Simulation summary

We ran HSE06 on a H_i-Si_N pair in β-Si3N4 (charge +1, spin 1/2, on the N site with 3 Si at a mean 1.74 Å, about Cs symmetry, nucleus: Si with 3 N at 1.72 to 1.75 Å and 1 Si at 2.19 Å, 2.19 Å from the atom with the most spin, mean of 2 alike) (remark: this charge is never the stable one; the isotropic part lacks core polarization) and found that its ²⁹Si a_iso is -24.2 MHz and its silicon-29 dipolar hyperfine coupling constant (A∥ − A_iso)/2 is -4.39 MHz. We ran r2SCAN on C interstitial at the interstitial-type Frank partial dislocation in Si (space group Fd-3m, No. 227) (Burgers vector 1/3⟨111⟩, line along ⟨110⟩, fault plane (111), core structure: 5/7 ring, with every atom fourfold, one defect per 15.4 Å of line) (remark: this method missed its lab check) and found that its defect–dislocation binding energy for q = 0, positive for attraction is 2.61 eV. When gaseous GaO (name: gallium monoxide) is calculated with ωB97M-V//ωB97X-D3(BJ), the positive-ion energy change on relaxing from the neutral's geometry is -0.23 eV and the anion relaxation energy (E_relaxed − E_neutral geometry) is 0.00 eV. When interstitial C in h-BN (space group P63/mmc) (with the pure elements as reservoirs) is calculated with rev-vdW-DF2 with HSE06 band edges (remark: a lower state may be missing; not checked against measurements), the midgap formation energy is 6.53 eV and the defect charge state q (E_F at midgap) is -1 e. We ran r²SCAN+rVV10 on rev-vdW-DF2 geometries on an ordered monolayer of the sulfonic acid C4H10O3S (R-SO3H → RSO3* + ½ H2, R = butyl) on bare W(110) (4.04 molecules per nm², 2 per cell) (remark: not checked against measurements) and found that its reaction energy per molecule relative to the uncoated surface and gas-phase molecules (negative = favorable) is -2.94 eV and its bare-substrate work function is 5.02 eV. We ran r2SCAN on an O atom (bonded to 4 In; 2.44 Å from the defect) at interstitial H (charge -1; as a hydroxyl; nearest metals In at 2.6 Å, Ga at 2.6 Å, In at 2.8 Å, In at 2.8 Å and In at 3.1 Å) in amorphous In-Ga oxide (In:Ga = 3:1) (remark: such values missed their lab check; a learned potential made the glass; it may ionize in a larger cell; metals trap two of the electrons, and in HSE06 such forms are almost never as stable as charge +1; includes a lasting rearrangement of the glass) and found that its ¹⁷O quadrupole coupling constant (C_Q) is 2.75 MHz and its asymmetry parameter of the nuclear quadrupole interaction is 0.78. We ran r²SCAN + Boltzmann transport with a constant mean free path on intermetallic Nb5GaSn2 (space group I4/mcm, No. 140) (r2SCAN structure) (remark: not checked against measurements) and found that its three-axis average of the transverse orbital MR at a field-mean free path product of 100 T nm is 4.6 %, its three-axis average of the transverse orbital MR at a field-mean free path product of 1000 T nm is 78 %, its longitudinal orbital magnetoresistance Δρ/ρ at Bℓ = 100 T nm, averaged over three axes is 2.2 % and its longitudinal orbital magnetoresistance Δρ/ρ at Bℓ = 1000 T nm, averaged over three axes is 23 %. When HI on p(2×2)-O/Ru(0001), 0.25 ML O in hcp hollows (coverage 0.99 per nm², intact) is calculated with RPBE (remark: not checked against measurements; at best metastable, as a reacted form is lower in r2SCAN+rVV10), the adsorption energy (negative if bound) is -0.26 eV. We ran r²SCAN + Landauer transport on the fcc Cu Σ3 [1-10] ATGB with (55-7)/(-1-13) planes (remark: this method missed its lab check) and found that its area-normalized resistance is 0.117 fΩ m², its R̄ (incident from (55-7) grain) is 10.9 %, its R̄ (incident from (-1-13) grain) is 12.4 % and its Landauer conductance per unit cross-sectional area is 0.9946 ×10¹⁵ S/m². We ran B2GP-PLYP-D3(BJ)//ωB97X-D3(BJ) on gaseous WCl(OH) (name: chloro(hydroxo)tungsten) (remark: not checked against measurements; a ground state's spin is unsure) and found that its first vertical ionization energy is 7.56 eV, its adiabatic IP is 7.52 eV, its electron affinity at the fixed neutral geometry is 0.56 eV and its adiabatic electron affinity EA_ad is 1.12 eV. When HfCp2Me2 adsorbed on hydroxylated monoclinic ZrO2(-111), with 4.5 bridging OH per nm² (coverage 0.75 per nm², intact) is calculated with RPBE-D3//r²SCAN+rVV10 (remark: not checked against measurements; a bond of the surface opens), the adsorption energy (negative if bound) is -1.08 eV. When the etch step CCl4(g) → CCl3 (near the surface, with no covalent bond to it) + Cl (on 1 Co and 1 Si) (CCl4 breaking its C-Cl bond) on bare CoSi2(111), ending in a Si-Co-Si trilayer (1.10 nm² cell) is calculated with r²SCAN+rVV10 (remark: not checked against measurements; the path was followed in a higher electronic state), the ΔE‡ relative to the adsorbed state is 0.13 eV, the TS energy relative to separated reactants is -0.28 eV, the reverse barrier is 0.73 eV and the E_a,overall (largest rise from any state to a later one) is 0.13 eV. When O migration toward the interior of NiSi at its Ni/Si-terminated (111) facet (axes b < a < c, 1.3 O atoms/nm², from its most stable site on the surface to that up to 2.15 Å deep) is calculated with r²SCAN+rVV10 on rescaled rev-vdW-DF2 geometries (remark: not checked against measurements; the saddle leads to a state with a displaced host atom), the overall energy barrier without zero-point correction is 3.72 eV. When gaseous Pd(allyl)2 is calculated with PBE0-D3(BJ), the shortest Pd–C bond distance between the central atom and a ligand is 2.126 Å, the longest palladium-carbon distance from centre to ligand is 2.170 Å, the IAO partial charge of the central Pd atom is 0.62 e and the central-atom Pd charge from Bader charge analysis is 0.33 e. When the point defect Y_Ga in zinc-blende GaP (neutral) is calculated with HSE06 (remark: from a small supercell, whose images affect the defect strongly), the shortest Y–P distance around Y (×4) is 2.62 Å and the Y–P stretching force constant for the 4 nearest P neighbors is 8.2 eV/Å². When the reaction Si-O + HF → Si-F + H-O of one molecule with one Si-O bond in borosilicate glass with four B to 15 Si (modelled as Si30B8O72) (at one 1.63 Å bond picked as typical, with the attacked Si bonded to 4 O, and the leaving O to 2 Si at an angle of 126° to the bond) is calculated with rev-vdW-DF2 on r²SCAN+rVV10 geometries (remark: the same calculation in r2SCAN+rVV10 missed its lab check on reaction energies; the glass is a bond-switching model), the energy of reaction from the separated gas molecule and glass, negative when energetically favored is 0.32 eV. We ran DD-RSH-CAM on the point defect Na_i in yttrium aluminum nitride YAl3N4 (space group Cm, No. 8) (an ordered alloy) (remark: a lower state may be missing; this method missed its lab check) and found that its (+/0) defect level above the top of the valence band is 4.08 eV and its (+/0) defect level below the bottom of the conduction band is 0.19 eV. We ran ωB97M-V/C-PCM//B3LYP-D4 with no outer waters and a literature proton hydration energy on the reaction [SnCl(OH)3(H2O)2](aq) ⇌ [SnCl(OH)4(H2O)]⁻(aq) + H⁺(aq) (remark: the same calculation in ωB97M-V/SMD missed its lab check) and found that its pK_a at 25 °C is 3.4. We ran PBEsol ΔSCF on r²SCAN+rVV10 geometries on an N atom (bonded to 2 C and Si) of intact adsorbed SiH(NMe2)3 on pristine Rh(111) (coverage 1.01 per nm²) (remark: its lab check passed, but had no case like this; partly dissociated, with a bond stretched by over 18%; at best metastable, as a reacted form is lower) and found that its binding energy E_b of the nitrogen 1s level with respect to the Fermi energy after calibration to one experimental line is 397.98 eV. We ran PBEsol on P21/c ZrO2 co-doped with 12.5% Sc on the cation sublattice and 6.25% F on the anion sublattice (stress-free, one quasi-random Zr28Sc4O60F4 cell) and found that its average clamped static dielectric constant is 19.5, its smallest eigenvalue of the static ε_r tensor at zero strain change is 16.6, its intermediate principal value of the clamped static dielectric tensor is 20.5 and its highest principal static relative permittivity at constant strain is 21.3. When the reaction Mo(CH2CHCH2)Cp(CO)* → Mo(CH2CHCH2)(Cp)* + CO* on Mo(321) is calculated with harmonic transition-state theory on optB88-vdW//rev-vdW-DF2 (remark: the same calculation in rev-vdW-DF2 missed its lab check on barriers; the barrier may be too low, as DFT didn't follow the whole path), the decadic logarithm of the forward rate coefficient in s⁻¹ at 200 °C is 6.4, the decadic logarithm of the forward rate coefficient in s⁻¹ at 300 °C is 7.6, the decadic logarithm of the forward rate coefficient in s⁻¹ at 400 °C is 8.5 and the base-10 logarithm of the per-site reverse rate constant in s⁻¹ at 300 °C and unit coverages is 6.6. When a H_i-V_Ga pair in indium gallium zinc oxide InGaZnO4 (space group P2/m, No. 10) (with its cations ordered, net spin 1 μB at charge -1 and 0 μB at charge -2) is calculated with HSE06 (remark: one charge is never the lowest (negative U)), the generalized coordinate change ΔQ, charge states -1/-2 is 3.35 amu^½ Å and the largest single-atom relaxation between charge states -1 and -2 is 0.19 Å. We ran PBE0-D3(BJ)//ωB97X-D3(BJ) on the gas-phase protolysis Ru(EtCp)2 + HCl → Ru(EtCp)Cl + EtCpH (EtCpH: 1-ethylcyclopentadiene) (remark: the same calculation in ωB97M-V missed its lab check on transition metals' reaction enthalpies) and found that its ΔH_rxn at 298 K is 189.5 kJ mol⁻¹. We ran r²SCAN-D4//ωB97X-D3(BJ) on the gas-phase ion-pair formation e⁻ + AlMe(CF3) → AlMe⁺ + CF3⁻ + e⁻ (remark: not checked against measurements) and found that its thermodynamic threshold (T = 0 K) is 8.02 eV.